Simulation summary

Cu2HgRuSe4 [P2_1/c] / r2SCAN+rVV10 / net spin moment 0.00 μ_B/atom
ScMo2N3 [Fdd2] / r²SCAN / E_form -1.08 eV/atom
BaMn3Se4 [Cm] / r²SCAN / net spin moment 0.00 μ_B/atom
TlRuO4 [P21/c] / r2SCAN+U / volume per atom 12.1 Å3/atom
Cu2SiO3 [Cmcm] / r²SCAN / theoretical density 4.01 g/cm3 / E_compound − E_competing phases 142 meV atom⁻¹ / cohesive energy 5.12 eV/atom
Mn2CrWO6 [P1] / r2SCAN+U / theoretical density 6.55 g/cm3 / E_compound − E_competing phases 66 meV atom⁻¹
RhAu3Sb2 [P1] / r2SCAN+rVV10 / volume per atom 19.8 Å3/atom
MnF2 [P-6m2] / r2SCAN+U / calculated smallest direct gap 3.43 eV [expt.: MnF2 (rutile, P42/mnm): band gap 9.0 eV]